Calculated properties

Formula	Space group	Functional	Result
SnSb2F8	C2/m	r2SCAN+rVV10 shifted to the HSE06 gap	refractive index extrapolated to infinite wavelength 1.75; clamped-ion dielectric permittivity ε(∞) 3.05; refractive index n (λ = 589 nm) 1.78; Δn (long-wavelength limit) 0.090; refractive-index anisotropy at 589 nm 0.098; constringence 27
Ni4Y	C2/m	r²SCAN	Y 4d projected DOS at the Fermi level (states/eV per Y atom) 0.34; Ni 3d projected DOS at the Fermi level (states/eV per Ni atom) 0.78
MnZr2TiS6	R3	r²SCAN	mean energy of the filled sulfur 3p states measured from the Fermi level -4.02 eV
VCrFeAl	F-43m	r²SCAN	magnetic moment at the V site -1.25 μ_B; magnetic moment at the Cr site 2.11 μ_B; magnetic moment at the Fe site 1.25 μ_B
PdPtCuAu	P4mm	r²SCAN	intraband plasma frequency 6.04 eV; root-mean-square Fermi velocity 6.15 ×10⁵ m/s; interconnect figure of merit ρλ 8.85 ×10⁻¹⁶ Ω m²; lowest Drude plasma frequency 5.23 eV; max. plasma freq. 6.40 eV; resistivity scaling figure of merit ρλ for the best axis 7.64 ×10⁻¹⁶ Ω m²
BaSrCu2As4	Amm2	r²SCAN	absorptive part ε2 of the interband dielectric function averaged from 800 to 2500 nm 10
CoFeB2	Pmc2_1	r²SCAN	bulk modulus B 278 GPa
Mn4Sc3Ge4	Immm	r²SCAN	resistivity–mean free path product along the worst axis 36.2 ×10⁻¹⁶ Ω m²
WMoSeS3	P3m1	r2SCAN + SOC	energy separation of the spin-split valence bands 420 meV; conduction-band spin splitting 3 meV
La2Ru2In	C2/c	r²SCAN	occupation n_5s per In atom 1.2; mean energy of the filled indium 5s states measured from the Fermi level -5.89 eV; occupation n_5p per In atom 2.0; mean energy of the filled indium 5p states measured from the Fermi level -2.20 eV
huntite-type TbGa3B4O12	-	r²SCAN	⟨V_Bader⟩(Tb) 14.0 Å3; ⟨V_Bader⟩(Ga) 6.9 Å3; ⟨V_Bader⟩(B) 1.4 Å3; ⟨V_Bader⟩(O) 12.6 Å3
Heusler InAu2Y	-	r²SCAN	Fermi-level density of states 0.39 per eV per atom
Al4Ag2Y3	C2/m	r²SCAN	elastic shear modulus 51.9 GPa; Young's modulus of elasticity 128 GPa; Poisson's ratio ν 0.23; mass density 5.06 g/cc; bulk modulus under hydrostatic loading 77.1 GPa; universal elastic anisotropy index 0.24
Sr3Ge2P4	P2_1/c	r2SCAN+rVV10	hole effective mass along the b axis 0.62 m_0; hole mass 13° off the bc-plane normal 0.75 m_0; mh* (13° from c) 1.4 m_0
IrVP	Pnma	r²SCAN	SOC-corrected cohesive energy 5.60 eV per atom
AlNi8As2	Immm	r²SCAN	formation energy -0.3 eV per atom